Relaxed structures from a DFT study of interstitial H near the interface of HfO2 on Ge(001)

They can include metastable forms and reference structures, such as a clean host or a free molecule. Learned potentials proposed many of the starting structures, and made any amorphous part.

A periodic cell (Ge88H5Hf37O86, net moment 1 μB), relaxed in r2SCAN:
216
Lattice="11.3521 0 0 0 11.3521 0 -0.0988 -0.4446 27.7928" pbc="T T T"
Ge 11.01 8.873 0.394
Ge 11.019 3.285 0.541
Ge 8.205 5.525 0.543
Ge 5.895 7.983 0.47
Ge 2.877 11.309 0.535
Ge 8.71 0.116 0.655
Ge 5.136 3.28 0.712
Ge 3.327 5.051 0.679
Ge 9.835 7.077 1.685
Ge 7.082 9.859 1.7
Ge 4.22 6.963 1.935
Ge 1.282 9.989 1.865
Ge 4.232 1.397 1.964
Ge 1.456 4.171 1.966
Ge 10.041 1.558 2.055
Ge 6.954 4.15 2.084
Ge 11.327 5.703 3.201
Ge 2.759 8.496 3.22
Ge 8.479 8.477 3.232
Ge 5.687 11.262 3.237
Ge -0.003 0.002 3.427
Ge 2.772 2.71 3.432
Ge 8.462 2.788 3.429
Ge 5.639 5.668 3.467
Ge 9.908 4.298 4.723
Ge 1.365 7.075 4.686
Ge 4.219 9.89 4.68
Ge 9.881 9.873 4.724
Ge 7.057 1.305 4.754
Ge 4.204 4.184 4.791
Ge 7.087 7.114 4.774
Ge 1.391 1.365 4.887
Ge 2.772 5.638 6.129
Ge 11.312 8.461 6.135
Ge 2.841 -0.078 6.205
Ge 8.478 -0.074 6.168
Ge 5.647 2.75 6.162
Ge 11.296 2.842 6.187
Ge 8.495 5.683 6.179
Ge 5.627 8.496 6.161
Ge 4.258 1.358 7.619
Ge 9.88 1.374 7.58
Ge 1.394 4.241 7.598
Ge 7.071 4.2 7.554
Ge 4.194 7.043 7.554
Ge 9.92 7.067 7.614
Ge 1.38 9.847 7.575
Ge 7.067 9.887 7.599
Ge 5.673 -0.063 9.031
Ge 11.312 -0.073 8.97
Ge 2.825 2.8 8.997
Ge 8.485 2.81 9.002
Ge -0.025 5.634 9.023
Ge 5.615 5.606 8.955
Ge 2.771 8.424 9.004
Ge 8.504 8.495 9.027
Ge 1.385 1.345 10.347
Ge 7.05 7.028 10.342
Ge 7.094 1.376 10.426
Ge 9.946 4.188 10.434
Ge 4.21 9.844 10.379
Ge 4.222 4.224 10.454
Ge 1.345 7.049 10.482
Ge 9.932 9.902 10.495
Ge 2.785 -0.072 11.749
Ge 0.013 2.701 11.827
Ge 5.665 2.771 11.835
Ge 8.509 5.674 11.756
Ge 5.609 8.394 11.764
Ge 8.557 0.041 11.892
Ge 2.72 5.585 11.882
Ge -0.02 8.477 11.978
Ge 7.034 9.915 13.078
Ge 4.143 1.366 13.172
Ge 7.271 4.094 13.15
Ge 4.176 6.981 13.237
Ge 1.308 4.155 13.32
Ge 1.47 9.935 13.338
Ge 10.03 1.356 13.426
Ge 9.878 7.003 13.353
Ge 5.869 5.634 14.308
Ge 5.485 -0.18 14.445
Ge 8.168 8.355 14.541
Ge 9.111 3.293 14.626
Ge 10.797 5.106 14.556
Ge 3.168 8.734 14.63
Ge 2.609 2.547 14.681
O 6.744 7.212 14.711
Ge 0.252 0.083 14.902
O 4.375 9.986 15.247
O 1.469 1.341 15.529
H 6.299 0.486 15.572
O 5.811 5.187 16.023
H 11.245 5.369 15.981
O 3.537 2.836 16.115
O 2.564 8.444 16.228
O 8.715 2.991 16.335
O 7.982 8.788 16.256
O 10.873 10.782 16.332
O 2.97 5.616 16.353
O 8.437 5.904 16.681
Hf 6.556 7.091 16.862
O -0.018 7.903 17.032
O 4.925 8.026 17.215
O 4.296 0.512 17.331
Hf 1.809 6.889 17.43
O 8.061 0.479 17.483
O 5.77 2.998 17.499
Hf 7.48 4.153 17.486
Hf 3.965 4.386 17.537
O 2.056 10.628 17.537
Hf 3.991 9.777 17.575
Hf 2.396 1.293 17.7
Hf 6.18 1.068 17.939
O 0.234 5.636 17.933
Hf 0.228 9.701 18.039
O 2.172 3.315 18.093
Hf 8.152 9.8 18.145
Hf 9.803 6.706 18.21
O 6.088 10.246 18.179
O 5.825 5.59 18.372
Hf 9.714 1.537 18.501
O 7.593 7.681 18.526
O 0.477 1.186 18.57
O 9.843 10.88 18.825
O 2.785 5.663 18.887
O 1.862 8.319 18.896
O 9.842 8.604 18.874
O 8.023 2.692 18.995
O 10.444 3.457 18.975
O 8.312 5.229 18.983
Hf 0.887 4.255 19.289
O 3.944 9.873 19.593
O 2.86 1.098 19.734
O 5.745 0.937 19.844
O 4.222 3.741 19.832
Hf 6.77 6.409 19.937
O 7.745 10.145 20.118
O 0.561 10.196 20.071
O 10.22 6.115 20.191
Hf 9.055 3.996 20.483
O 5.95 8.133 20.509
O 10.077 1.35 20.601
Hf 5.751 10.212 20.584
Hf 0.985 0.839 20.659
Hf 4.411 2.06 20.846
O 1.248 2.857 20.82
Hf 3.397 5.416 20.839
Hf 2.409 9.079 20.761
Hf 9.591 10.351 20.935
O 1.242 5.43 21.015
O 7.83 5.398 21.348
O 3.341 7.337 21.329
O 5.359 5.76 21.48
O 10.456 3.893 21.926
Hf 10.996 6.728 21.938
O 9.547 8.545 21.903
O 2.017 10.817 22.001
O 8.07 2.986 22.089
O 4.169 9.515 22.055
O 5.451 0.287 22.213
O 0.906 8.31 22.166
O 8.37 0.1 22.311
O 10.899 -0.16 22.367
O 3.223 1.721 22.444
O 5.353 3.113 22.414
Hf 5.17 7.737 22.405
O 3.045 4.367 22.518
Hf 1.023 3.858 22.628
Hf 9.684 1.803 22.73
O 6.754 9.203 22.711
Hf 6.753 4.469 22.776
Hf 3.673 -0.15 23.281
O 0.365 2.023 23.392
O 9.561 6.417 23.356
O 6.799 6.687 23.379
O 0.649 5.688 23.537
Hf 0.609 9.878 23.48
Hf 8.401 8.185 23.638
Hf 6.851 -0.184 23.718
Hf 3.911 3.17 23.917
O 4.604 7.444 24.325
O 10.326 9.063 24.449
O 2.437 9.921 24.382
O 9.606 3.349 24.472
O 9.121 0.939 24.561
O 4.993 4.701 24.638
O 5.018 10.394 24.622
O 6.598 1.657 24.691
O 1.913 3.654 24.664
O 7.446 4.487 24.734
O 3.208 1.384 24.871
O 7.954 9.845 24.893
O 0.231 -0.11 25.124
Hf 9.438 5.341 25.053
Hf 1.171 1.712 25.255
Hf 6.142 6.281 25.288
Hf 1.5 5.716 25.433
O 8.172 6.949 25.467
Hf 3.735 8.841 25.548
Hf 8.152 2.469 25.573
Hf 9.677 10.646 25.586
O 2.194 7.527 25.668
O 11.06 5.653 26.188
H 3.05 0.807 26.446
O 5.32 7.774 26.594
O -0.032 2.301 26.725
H 0.178 8.062 26.847
O 2.706 4.952 26.868
O 8.448 0.643 26.958
O 8.645 4.087 26.963
O 2.277 0.752 27.073
H 5.507 2.463 27.079
O 3.658 9.684 27.409
O 6.719 6.04 27.621
O 9.811 9.839 27.588

A periodic cell (Ge88H5Hf37O86, charge -1), relaxed in r2SCAN:
216
Lattice="11.3521 0 0 0 11.3521 0 -0.0988 -0.4446 27.7928" pbc="T T T"
Ge 10.851 3.575 0.416
Ge 11.007 8.875 0.407
Ge 8.195 5.521 0.527
Ge 5.883 7.984 0.481
Ge 2.859 11.315 0.554
Ge 8.772 0.181 0.701
Ge 5.122 3.284 0.711
Ge 3.239 5.003 0.752
Ge 9.851 7.044 1.685
Ge 7.115 9.869 1.683
Ge 4.209 6.929 1.934
Ge 1.282 9.976 1.888
Ge 4.254 1.385 1.972
Ge 10.209 1.66 2.003
Ge 1.397 3.978 1.982
Ge 6.969 4.125 2.075
Ge 0.012 5.644 3.186
Ge 2.77 8.475 3.226
Ge 8.493 8.466 3.221
Ge 5.71 11.243 3.231
Ge 11.336 0.001 3.422
Ge 8.514 2.755 3.389
Ge 2.819 2.686 3.47
Ge 5.654 5.648 3.461
Ge 7.088 1.302 4.733
Ge 9.909 4.29 4.715
Ge 1.369 7.045 4.676
Ge 4.231 9.88 4.678
Ge 9.898 9.857 4.723
Ge 4.238 4.164 4.809
Ge 7.1 7.101 4.763
Ge 1.412 1.331 4.891
Ge 2.79 5.625 6.124
Ge 11.328 8.44 6.13
Ge 2.855 -0.098 6.215
Ge 8.493 -0.083 6.158
Ge 5.686 2.736 6.165
Ge 11.312 2.828 6.171
Ge 8.505 5.672 6.177
Ge 5.641 8.483 6.152
Ge 4.28 1.346 7.614
Ge 9.897 1.364 7.572
Ge 1.407 4.226 7.588
Ge 7.092 4.188 7.559
Ge 4.208 7.032 7.55
Ge 9.935 7.054 7.61
Ge 1.395 9.825 7.575
Ge 7.081 9.878 7.59
Ge -0.025 -0.085 8.962
Ge 5.689 -0.075 9.028
Ge 2.841 2.79 8.988
Ge 8.51 2.8 9.003
Ge -0.007 5.62 9.018
Ge 5.63 5.596 8.951
Ge 2.787 8.41 9.005
Ge 8.52 8.489 9.018
Ge 1.402 1.335 10.34
Ge 7.064 7.024 10.332
Ge 7.11 1.368 10.42
Ge 4.232 4.217 10.448
Ge 9.968 4.178 10.434
Ge 4.223 9.836 10.378
Ge 1.361 7.038 10.48
Ge 9.947 9.895 10.489
Ge 8.527 5.674 11.742
Ge 2.799 -0.078 11.751
Ge 0.033 2.689 11.824
Ge 5.676 2.763 11.824
Ge 5.623 8.388 11.76
Ge 8.573 0.035 11.885
Ge 2.734 5.576 11.882
Ge -0.004 8.472 11.973
Ge 7.283 4.092 13.126
Ge 7.047 9.913 13.07
Ge 4.157 1.364 13.172
Ge 4.19 6.978 13.236
Ge 1.323 4.145 13.317
Ge 9.893 6.999 13.346
Ge 1.481 9.931 13.342
Ge 10.044 1.348 13.423
Ge 5.891 5.631 14.293
Ge 5.504 -0.179 14.443
Ge 10.809 5.098 14.543
Ge 8.185 8.357 14.531
Ge 9.117 3.293 14.601
Ge 3.184 8.735 14.632
Ge 2.62 2.542 14.686
O 6.758 7.216 14.695
Ge 0.262 0.081 14.911
O 4.388 9.993 15.248
O 1.48 1.337 15.538
H 6.312 0.485 15.575
O 5.844 5.183 16.009
H 11.253 5.356 15.97
O 3.543 2.839 16.122
O 2.585 8.447 16.232
O 7.987 8.798 16.244
O 8.701 3.001 16.305
O 10.882 10.785 16.344
O 2.998 5.62 16.361
O 8.457 5.921 16.662
Hf 6.567 7.096 16.843
O 0.009 7.904 17.021
O 4.942 8.035 17.209
O 4.307 0.526 17.345
Hf 1.83 6.894 17.431
O 8.076 0.484 17.491
O 5.775 3.005 17.5
Hf 7.486 4.161 17.465
Hf 3.974 4.381 17.547
O 2.071 10.627 17.541
Hf 4.012 9.787 17.576
Hf 2.406 1.292 17.718
O 0.255 5.632 17.91
Hf 6.195 1.079 17.956
Hf 0.24 9.701 18.048
O 2.183 3.314 18.105
Hf 8.16 9.802 18.14
Hf 9.825 6.701 18.184
O 6.095 10.26 18.165
O 5.831 5.595 18.357
Hf 9.725 1.532 18.515
O 7.59 7.694 18.511
O 0.484 1.177 18.578
O 9.847 8.597 18.84
O 2.794 5.658 18.895
O 1.863 8.314 18.907
O 9.845 10.876 18.85
O 8.033 2.701 18.974
O 10.46 3.458 18.958
O 8.325 5.241 18.955
Hf 0.897 4.268 19.292
O 3.948 9.873 19.595
O 2.864 1.099 19.754
O 5.749 0.942 19.858
O 4.232 3.732 19.852
Hf 6.774 6.431 19.914
O 7.735 10.133 20.11
O 0.58 10.199 20.073
O 10.252 6.107 20.168
Hf 9.081 4.019 20.456
O 5.937 8.141 20.499
O 10.078 1.368 20.606
Hf 5.746 10.22 20.598
Hf 0.984 0.841 20.674
O 1.24 2.862 20.82
Hf 2.406 9.083 20.774
Hf 4.415 2.058 20.886
Hf 3.401 5.408 20.851
O 1.254 5.43 21.017
Hf 9.565 10.36 20.955
O 7.866 5.446 21.312
O 3.338 7.334 21.332
O 5.37 5.762 21.454
O 10.456 3.927 21.927
Hf 10.996 6.713 21.945
O 9.529 8.548 21.901
O 8.061 3.004 22.02
O 2.003 10.82 22.02
O 4.154 9.523 22.062
O 5.428 0.3 22.22
O 0.891 8.313 22.172
O 8.34 0.113 22.283
O 10.88 -0.153 22.375
Hf 5.16 7.744 22.4
O 3.201 1.73 22.459
O 5.342 3.14 22.46
O 3.055 4.377 22.54
Hf 1.031 3.858 22.634
Hf 9.658 1.818 22.737
Hf 6.773 4.493 22.703
O 6.739 9.215 22.695
Hf 3.653 -0.137 23.308
O 0.325 2.045 23.409
O 9.547 6.412 23.353
O 6.765 6.685 23.365
O 0.656 5.688 23.525
Hf 0.585 9.881 23.493
Hf 8.38 8.171 23.64
Hf 6.839 -0.19 23.727
Hf 3.904 3.181 23.975
O 4.587 7.448 24.316
O 9.503 3.318 24.436
O 2.408 9.933 24.402
O 9.026 0.907 24.536
O 10.301 9.063 24.453
O 7.351 4.489 24.649
O 5.005 10.385 24.62
O 6.516 1.643 24.694
O 1.903 3.655 24.671
O 4.853 4.705 24.845
O 3.205 1.389 24.89
O 7.924 9.823 24.896
Hf 9.364 5.323 25.049
O 0.18 -0.096 25.128
Hf 1.141 1.72 25.288
Hf 6.082 6.27 25.294
Hf 1.47 5.696 25.454
O 8.135 6.938 25.451
Hf 8.073 2.443 25.568
Hf 3.709 8.833 25.559
Hf 9.639 10.642 25.6
O 2.184 7.507 25.66
O 10.996 5.639 26.145
H 3.021 0.806 26.463
O 5.282 7.768 26.602
O -0.044 2.382 26.688
O 8.503 4.138 26.854
H 0.173 8.063 26.857
O 8.442 0.659 26.962
O 2.535 4.949 26.974
O 2.243 0.748 27.082
H 5.508 2.442 27.088
O 3.623 9.695 27.401
O 6.706 6.056 27.622
O 9.817 9.851 27.592

A periodic cell (Ge88H5Hf37O86, charge -1), relaxed in r2SCAN:
216
Lattice="11.3521 0 0 0 11.3521 0 -0.0988 -0.4446 27.7928" pbc="T T T"
Ge 4.732 3.144 0.083
Ge 11.061 8.828 0.43
Ge 0.414 2.486 0.501
Ge 5.887 7.957 0.49
Ge 2.703 0.054 0.624
Ge 8.091 5.422 0.573
Ge 8.765 0.047 0.679
Ge 3.319 5.112 0.668
Ge 9.81 7.006 1.622
Ge 7.12 9.815 1.701
Ge 4.306 1.45 1.837
Ge 1.32 9.901 1.947
Ge 6.849 3.891 2.005
Ge 1.519 4.128 1.967
Ge 4.287 6.913 2.002
Ge 10.125 1.457 2.077
Ge 11.325 5.65 3.148
Ge 8.532 8.425 3.224
Ge 5.743 11.3 3.166
Ge 2.824 8.447 3.263
Ge 2.885 2.71 3.414
Ge 8.589 2.864 3.372
Ge 5.76 5.569 3.432
Ge 0.054 11.288 3.489
Ge 7.18 1.313 4.676
Ge 1.409 6.997 4.658
Ge 9.913 9.822 4.743
Ge 4.294 9.902 4.651
Ge 4.285 4.174 4.794
Ge 10.012 4.265 4.753
Ge 7.134 7.069 4.757
Ge 1.491 1.348 4.868
Ge 5.737 2.72 6.122
Ge 2.829 5.602 6.126
Ge 0.014 8.404 6.117
Ge 5.698 8.492 6.131
Ge 2.916 -0.096 6.197
Ge 8.521 -0.092 6.152
Ge 0.054 2.817 6.195
Ge 8.561 5.658 6.166
Ge 7.131 4.179 7.535
Ge 4.247 7.042 7.526
Ge 1.438 9.817 7.545
Ge 4.34 1.342 7.598
Ge 9.945 1.354 7.554
Ge 1.473 4.217 7.616
Ge 9.975 7.038 7.613
Ge 7.118 9.874 7.592
Ge 0.016 -0.099 8.946
Ge 5.67 5.597 8.927
Ge 5.727 -0.078 9.027
Ge 2.908 2.778 8.993
Ge 8.548 2.793 8.982
Ge 0.036 5.613 9.019
Ge 2.826 8.411 8.99
Ge 8.561 8.483 9.012
Ge 1.443 1.327 10.326
Ge 7.098 7.021 10.322
Ge 7.149 1.367 10.411
Ge 4.282 4.219 10.442
Ge 9.998 4.174 10.422
Ge 4.255 9.837 10.372
Ge 1.397 7.041 10.473
Ge 9.985 9.891 10.482
Ge 2.828 -0.081 11.749
Ge 8.56 5.673 11.735
Ge 0.063 2.683 11.808
Ge 5.719 2.766 11.819
Ge 5.655 8.385 11.751
Ge 8.607 0.033 11.877
Ge 2.772 5.576 11.869
Ge 0.028 8.47 11.969
Ge 7.319 4.094 13.124
Ge 7.076 9.914 13.064
Ge 4.186 1.371 13.162
Ge 4.219 6.979 13.229
Ge 1.351 4.144 13.297
Ge 9.919 7.003 13.346
Ge 1.502 9.932 13.338
Ge 10.071 1.351 13.414
Ge 5.923 5.634 14.282
Ge 5.526 -0.177 14.431
Ge 10.842 5.098 14.533
Ge 8.208 8.363 14.539
Ge 9.146 3.296 14.601
Ge 3.2 8.732 14.622
Ge 2.639 2.544 14.675
O 6.78 7.222 14.689
Ge 0.279 0.085 14.905
O 4.393 10.006 15.228
O 1.494 1.345 15.525
H 6.329 0.478 15.571
O 5.864 5.186 15.997
H 11.291 5.355 15.958
O 3.545 2.856 16.116
O 2.587 8.458 16.221
O 7.989 8.809 16.248
O 8.709 3.006 16.3
O 10.881 10.799 16.334
O 2.999 5.636 16.352
O 8.462 5.929 16.656
Hf 6.566 7.106 16.839
O 0.001 7.908 16.999
O 4.95 8.063 17.172
O 4.307 0.54 17.332
Hf 7.476 4.167 17.446
Hf 1.815 6.902 17.418
O 8.067 0.484 17.483
O 5.764 3.019 17.495
Hf 3.967 4.399 17.544
Hf 4.003 9.806 17.546
O 2.062 10.643 17.526
Hf 2.406 1.305 17.72
O 0.24 5.639 17.908
Hf 6.193 1.098 17.959
Hf 0.228 9.705 18.034
O 2.18 3.328 18.098
Hf 9.809 6.704 18.174
Hf 8.148 9.809 18.154
O 6.082 10.273 18.186
O 5.804 5.615 18.343
Hf 9.711 1.537 18.509
O 7.574 7.7 18.515
O 0.473 1.201 18.57
O 9.835 8.605 18.808
O 8.289 5.242 18.948
O 2.783 5.672 18.886
O 1.84 8.319 18.887
O 9.831 10.885 18.86
O 8.007 2.696 18.957
O 10.431 3.469 18.955
Hf 0.877 4.265 19.281
O 3.922 9.878 19.561
O 2.863 1.126 19.75
O 5.732 0.962 19.854
O 4.227 3.753 19.867
Hf 6.745 6.433 19.916
O 0.579 10.215 20.046
O 7.716 10.168 20.13
O 10.208 6.124 20.159
Hf 9.042 4.022 20.449
O 5.927 8.153 20.499
O 10.046 1.376 20.607
Hf 5.707 10.231 20.567
Hf 0.971 0.854 20.663
Hf 2.388 9.095 20.747
O 1.212 2.876 20.819
Hf 3.371 5.425 20.846
Hf 4.418 2.084 20.902
O 1.222 5.438 20.994
Hf 9.539 10.398 20.975
O 7.835 5.45 21.314
O 3.317 7.349 21.326
O 5.342 5.771 21.455
O 10.419 3.941 21.914
Hf 10.934 6.74 21.934
O 9.507 8.568 21.9
O 8.025 3.013 22.014
O 4.154 9.545 22.023
O 1.995 10.837 21.975
O 0.863 8.316 22.117
O 5.404 0.326 22.209
O 10.888 -0.14 22.361
O 8.342 0.142 22.357
O 3.178 1.76 22.445
Hf 5.134 7.753 22.397
O 5.309 3.163 22.527
O 3.014 4.406 22.549
Hf 0.985 3.898 22.621
Hf 9.624 1.847 22.749
Hf 6.763 4.502 22.738
O 6.723 9.206 22.716
Hf 3.612 -0.112 23.28
O 0.303 2.068 23.392
O 9.498 6.423 23.367
O 6.722 6.682 23.368
O 0.622 5.733 23.487
Hf 0.575 9.861 23.453
Hf 6.77 -0.207 23.734
Hf 8.346 8.186 23.651
Hf 3.812 3.215 23.994
O 4.562 7.481 24.32
O 2.416 9.878 24.279
O 9.46 3.393 24.415
O 10.303 9.047 24.433
O 9.275 0.967 24.622
O 4.975 10.425 24.605
O 6.692 1.595 24.732
O 1.835 3.7 24.689
O 7.286 4.549 24.708
O 3.03 1.351 24.846
O 4.758 4.718 24.907
O 7.946 9.878 24.89
O 0.264 -0.155 25.129
Hf 9.287 5.372 25.093
Hf 1.078 1.714 25.235
Hf 6.017 6.287 25.3
Hf 1.395 5.768 25.428
O 8.067 7.007 25.461
O 2.115 7.576 25.608
Hf 3.644 8.88 25.551
Hf 9.694 10.614 25.597
Hf 8.211 2.402 25.657
O 10.934 5.766 26.12
O 11.169 2.471 26.667
O 5.193 7.8 26.655
H 3.696 2.184 26.761
O 8.58 4.113 26.926
H 0.294 8.076 26.899
O 8.491 0.595 26.992
O 2.432 5.144 27.006
H 5.971 2.808 27.116
O 3.345 9.959 27.215
O 1.533 0.854 27.598
O 6.676 6.037 27.607
O 9.863 9.796 27.592

A periodic cell (Ge88H5Hf37O86, charge +1), relaxed in r2SCAN:
216
Lattice="11.3521 0 0 0 11.3521 0 -0.0988 -0.4446 27.7928" pbc="T T T"
Ge 11.047 8.839 0.4
Ge 8.173 5.524 0.516
Ge 5.898 7.984 0.483
Ge 2.707 -0.003 0.642
Ge 8.729 0.035 0.644
Ge 0.495 2.454 0.57
Ge 5.126 3.206 0.678
Ge 3.313 4.966 0.829
Ge 9.845 7.033 1.656
Ge 7.101 9.813 1.728
Ge 4.224 6.942 1.933
Ge 4.22 1.353 1.976
Ge 10.094 1.427 2.04
Ge 6.953 4.104 2.037
Ge 1.291 9.88 1.961
Ge 1.514 4.037 2.143
Ge 11.295 5.616 3.194
Ge 8.508 8.416 3.241
Ge 5.688 11.214 3.233
Ge 2.758 8.406 3.278
Ge 8.509 2.756 3.364
Ge 5.645 5.602 3.455
Ge 0.012 11.272 3.489
Ge 2.857 2.626 3.569
Ge 7.103 1.255 4.715
Ge 9.916 4.228 4.735
Ge 1.372 6.965 4.699
Ge 4.236 9.83 4.693
Ge 7.096 7.056 4.765
Ge 9.887 9.803 4.76
Ge 1.41 1.281 4.945
Ge 4.264 4.141 4.854
Ge -0.021 8.384 6.143
Ge 5.716 2.696 6.174
Ge 11.315 2.784 6.208
Ge 2.794 5.575 6.163
Ge 8.504 5.627 6.179
Ge 5.649 8.444 6.166
Ge 2.868 11.199 6.242
Ge 8.489 11.229 6.174
Ge 4.295 1.309 7.619
Ge 9.891 1.323 7.591
Ge 1.411 4.186 7.62
Ge 7.103 4.154 7.576
Ge 4.211 7.003 7.567
Ge 9.931 7.011 7.62
Ge 1.398 9.775 7.589
Ge 7.079 9.843 7.608
Ge -0.02 -0.124 8.969
Ge 5.694 -0.105 9.044
Ge 2.855 2.751 9.002
Ge 8.515 2.769 9.019
Ge -0.007 5.591 9.033
Ge 5.637 5.566 8.96
Ge 2.793 8.377 9.024
Ge 8.523 8.454 9.029
Ge 1.407 1.3 10.344
Ge 7.067 6.993 10.347
Ge 7.114 1.343 10.432
Ge 9.969 4.151 10.446
Ge 4.225 9.811 10.389
Ge 4.242 4.19 10.457
Ge 1.361 7.011 10.493
Ge 9.951 9.864 10.497
Ge 2.802 -0.102 11.759
Ge 0.04 2.666 11.824
Ge 5.687 2.744 11.837
Ge 8.532 5.646 11.759
Ge 5.627 8.365 11.766
Ge 8.581 0.012 11.889
Ge 2.741 5.553 11.885
Ge 0 8.448 11.985
Ge 7.05 9.896 13.067
Ge 4.162 1.347 13.17
Ge 7.29 4.07 13.152
Ge 4.189 6.962 13.239
Ge 1.327 4.127 13.312
Ge 1.482 9.915 13.347
Ge 10.051 1.331 13.424
Ge 9.895 6.981 13.358
Ge 5.894 5.625 14.295
Ge 5.512 -0.19 14.437
Ge 10.821 5.082 14.548
Ge 8.187 8.349 14.535
Ge 9.136 3.273 14.621
Ge 3.187 8.726 14.63
Ge 2.629 2.535 14.676
O 6.755 7.213 14.693
Ge 0.271 0.077 14.91
O 4.387 9.99 15.239
O 1.49 1.335 15.533
H 6.323 0.47 15.568
O 5.835 5.189 16.013
H 11.271 5.337 15.973
O 3.547 2.85 16.111
O 2.579 8.466 16.234
O 7.981 8.808 16.243
O 8.749 2.991 16.339
O 2.992 5.639 16.341
O 10.877 10.804 16.346
O 8.453 5.928 16.648
Hf 6.56 7.109 16.841
O -0.004 7.915 17.011
O 4.94 8.054 17.202
O 4.312 0.535 17.328
Hf 7.492 4.174 17.45
Hf 1.824 6.907 17.421
O 8.057 0.493 17.473
O 5.779 3.022 17.492
Hf 3.983 4.41 17.522
O 2.066 10.647 17.545
Hf 4 9.802 17.556
Hf 2.418 1.312 17.703
O 0.251 5.646 17.904
Hf 6.188 1.102 17.954
Hf 0.23 9.714 18.038
O 2.205 3.331 18.098
Hf 8.153 9.82 18.14
Hf 9.818 6.728 18.162
O 6.085 10.273 18.209
O 5.827 5.616 18.353
Hf 9.715 1.557 18.469
O 7.593 7.707 18.505
O 0.49 1.208 18.567
O 9.841 8.626 18.832
O 9.836 10.908 18.836
O 8.318 5.248 18.943
O 2.807 5.681 18.876
O 1.839 8.326 18.903
O 8.033 2.708 18.969
O 10.461 3.474 18.953
Hf 0.905 4.278 19.266
O 3.928 9.887 19.574
O 2.876 1.132 19.755
O 5.74 0.981 19.857
O 4.244 3.758 19.87
Hf 6.776 6.446 19.908
O 10.234 6.147 20.145
O 0.553 10.22 20.069
O 7.74 10.173 20.123
Hf 9.076 4.026 20.434
O 5.949 8.168 20.499
Hf 0.981 0.866 20.633
O 10.072 1.386 20.594
Hf 5.73 10.243 20.55
O 1.249 2.883 20.822
Hf 3.402 5.438 20.834
Hf 2.4 9.102 20.752
Hf 4.417 2.091 20.9
Hf 9.572 10.403 20.938
O 1.248 5.448 20.981
O 7.878 5.466 21.303
O 3.338 7.362 21.33
O 5.375 5.784 21.448
O 10.449 3.953 21.917
Hf 10.943 6.78 21.904
O 9.53 8.572 21.901
O 8.062 3.02 22.018
O 4.163 9.555 22.042
O 2.004 10.854 21.993
O 0.879 8.35 22.141
O 5.428 0.324 22.213
O 8.355 0.147 22.328
O 10.884 -0.105 22.372
Hf 5.161 7.764 22.386
O 3.222 1.76 22.497
O 5.339 3.191 22.524
O 3.054 4.42 22.543
Hf 1.02 3.909 22.59
Hf 9.668 1.845 22.724
Hf 6.803 4.514 22.704
O 6.747 9.211 22.724
Hf 3.647 -0.122 23.281
O 0.34 2.096 23.407
O 9.535 6.429 23.361
O 6.75 6.675 23.374
O 0.682 5.794 23.454
Hf 0.59 9.907 23.45
Hf 8.37 8.198 23.645
Hf 6.822 -0.179 23.708
Hf 3.87 3.233 23.997
O 4.594 7.497 24.318
O 2.412 9.895 24.341
O 9.505 3.395 24.435
O 10.325 9.081 24.438
O 9.166 0.981 24.589
O 4.993 10.422 24.616
O 6.594 1.628 24.719
O 1.872 3.751 24.661
O 7.301 4.505 24.7
O 3.102 1.437 24.941
O 7.95 9.872 24.888
O 4.739 4.745 25.004
O 0.236 -0.069 25.15
Hf 9.327 5.377 25.068
Hf 1.155 1.751 25.235
Hf 1.435 5.793 25.31
Hf 6.034 6.298 25.293
O 8.099 6.982 25.467
Hf 8.128 2.468 25.58
Hf 3.722 8.917 25.556
Hf 9.678 10.649 25.579
O 2.272 7.48 25.75
O 11.005 5.779 26.059
O 5.267 7.838 26.636
O 0.2 2.746 26.772
O 8.603 4.121 26.922
H 0.266 8.051 26.873
O 8.486 0.618 26.981
H 5.438 2.407 27.03
H 1.498 4.053 27.106
O 2.19 4.758 27.101
O 3.428 9.933 27.269
O 1.536 0.785 27.631
O 6.685 6.054 27.617
O 9.83 9.781 27.569
